At the DFT (r2SCAN) level, Hf2Zn (I4/mmm) shows a volume-normalized absorption cross section of a small nanosphere in water (400–700 nm) of 11 μm²/μm³ and a volume-normalized absorption cross section of a small nanosphere in water (700–1350 nm) of 5.5 μm²/μm³.
At the DFT (r2SCAN) level, ThCu3Al2 (Cmmm) shows a volume-normalized absorption cross section of a small nanosphere in water (400–700 nm) of 15 μm²/μm³ and a volume-normalized absorption cross section of a small nanosphere in water (700–1350 nm) of 4.4 μm²/μm³.
At the DFT (r2SCAN) level, Cu1 Ge2 La2 Pd1 (P-6m2) shows a volume-normalized absorption cross section of a small nanosphere in water (400–700 nm) of 20 μm²/μm³ and a volume-normalized absorption cross section of a small nanosphere in water (700–1350 nm) of 6.0 μm²/μm³.
According to DFT (r2SCAN), La2 Pd4 Zn3 (Cmce) has a volume-normalized absorption cross section of a small nanosphere in water (400–700 nm) of 17 μm²/μm³ and a volume-normalized absorption cross section of a small nanosphere in water (700–1350 nm) of 5.9 μm²/μm³.
At the DFT (r2SCAN) level, Co1 Ir4 Sc5 (P4/mmm) shows a volume-normalized absorption cross section of a small nanosphere in water (400–700 nm) of 20 μm²/μm³ and a volume-normalized absorption cross section of a small nanosphere in water (700–1350 nm) of 4.1 μm²/μm³.
According to DFT (r2SCAN), α-dicobalt silicide has a volume-normalized absorption cross section of a small nanosphere in water (400–700 nm) of 17 μm²/μm³ and a volume-normalized absorption cross section of a small nanosphere in water (700–1350 nm) of 4.7 μm²/μm³.
According to DFT (r2SCAN), Ag3 La2 (Fdd2) has a volume-normalized absorption cross section of a small nanosphere in water (400–700 nm) of 27 μm²/μm³ and a volume-normalized absorption cross section of a small nanosphere in water (700–1350 nm) of 4.6 μm²/μm³.
At the DFT (r2SCAN) level, Au4 Cu1 Mg1 Zn2 (R-3m) shows a volume-normalized absorption cross section of a small nanosphere in water (400–700 nm) of 17 μm²/μm³ and a volume-normalized absorption cross section of a small nanosphere in water (700–1350 nm) of 1.6 μm²/μm³.
According to DFT (r2SCAN), Sr3Au2Zn9 (Immm) has a volume-normalized absorption cross section of a small nanosphere in water (400–700 nm) of 19 μm²/μm³ and a volume-normalized absorption cross section of a small nanosphere in water (700–1350 nm) of 4.0 μm²/μm³.
At the DFT (r2SCAN) level, Ga7 La3 Ni4 (C2/m) shows a volume-normalized absorption cross section of a small nanosphere in water (400–700 nm) of 16 μm²/μm³ and a volume-normalized absorption cross section of a small nanosphere in water (700–1350 nm) of 4.6 μm²/μm³.
At the DFT (r2SCAN) level, Mg1 Rh1 Sn2 (Cmcm) shows a volume-normalized absorption cross section of a small nanosphere in water (400–700 nm) of 14 μm²/μm³ and a volume-normalized absorption cross section of a small nanosphere in water (700–1350 nm) of 5.0 μm²/μm³.
According to DFT (r2SCAN), RhAuGa4 (Imma) has a volume-normalized absorption cross section of a small nanosphere in water (400–700 nm) of 20 μm²/μm³ and a volume-normalized absorption cross section of a small nanosphere in water (700–1350 nm) of 2.8 μm²/μm³.
According to DFT (r2SCAN), Al1 Pt2 Si1 Y1 (P4/nmm) has a volume-normalized absorption cross section of a small nanosphere in water (400–700 nm) of 27 μm²/μm³ and a volume-normalized absorption cross section of a small nanosphere in water (700–1350 nm) of 7.1 μm²/μm³.
At the DFT (r2SCAN) level, AlB2-type TaB2 (P6/mmm) shows a volume-normalized absorption cross section of a small nanosphere in water (400–700 nm) of 17 μm²/μm³ and a volume-normalized absorption cross section of a small nanosphere in water (700–1350 nm) of 2.3 μm²/μm³.
At the DFT (r2SCAN) level, CoIrAl2 (P4/mmm) shows a volume-normalized absorption cross section of a small nanosphere in water (400–700 nm) of 16 μm²/μm³ and a volume-normalized absorption cross section of a small nanosphere in water (700–1350 nm) of 7.0 μm²/μm³.
According to DFT (r2SCAN), Ge1 Mg4 Pd2 Si1 (P-6m2) has a volume-normalized absorption cross section of a small nanosphere in water (400–700 nm) of 15 μm²/μm³ and a volume-normalized absorption cross section of a small nanosphere in water (700–1350 nm) of 5.1 μm²/μm³.
At the DFT (r2SCAN) level, Ca2Ru2BP2 (C2/m) shows a volume-normalized absorption cross section of a small nanosphere in water (400–700 nm) of 15 μm²/μm³ and a volume-normalized absorption cross section of a small nanosphere in water (700–1350 nm) of 8.0 μm²/μm³.
At the DFT (r2SCAN) level, In6 Sn1 (R-3) shows a volume-normalized absorption cross section of a small nanosphere in water (400–700 nm) of 4.7 μm²/μm³ and a volume-normalized absorption cross section of a small nanosphere in water (700–1350 nm) of 1.5 μm²/μm³.
According to DFT (r2SCAN), MnCo5 (Cmmm) has a volume-normalized absorption cross section of a small nanosphere in water (400–700 nm) of 13 μm²/μm³ and a volume-normalized absorption cross section of a small nanosphere in water (700–1350 nm) of 6.2 μm²/μm³.
At the DFT (r2SCAN) level, Mg2 Pt3 Sn2 (R3m) shows a volume-normalized absorption cross section of a small nanosphere in water (400–700 nm) of 23 μm²/μm³ and a volume-normalized absorption cross section of a small nanosphere in water (700–1350 nm) of 5.4 μm²/μm³.
According to DFT (r2SCAN), Bi2 Hf6 Ru1 (P-62m) has a volume-normalized absorption cross section of a small nanosphere in water (400–700 nm) of 13 μm²/μm³ and a volume-normalized absorption cross section of a small nanosphere in water (700–1350 nm) of 4.8 μm²/μm³.
According to DFT (r2SCAN), CaYIrPd (F-43m) has a volume-normalized absorption cross section of a small nanosphere in water (400–700 nm) of 27 μm²/μm³ and a volume-normalized absorption cross section of a small nanosphere in water (700–1350 nm) of 4.1 μm²/μm³.
At the r2SCAN+rVV10 level, As1 Pt1 Te2 Y4 (P2/m) shows a volume-normalized absorption cross section of a small nanosphere in water (400–700 nm) of 8.5 μm²/μm³ and a volume-normalized absorption cross section of a small nanosphere in water (700–1350 nm) of 14 μm²/μm³.
At the DFT (r2SCAN) level, Hf3 Pd1 Rh2 (Cmmm) shows a volume-normalized absorption cross section of a small nanosphere in water (400–700 nm) of 25 μm²/μm³ and a volume-normalized absorption cross section of a small nanosphere in water (700–1350 nm) of 5.8 μm²/μm³.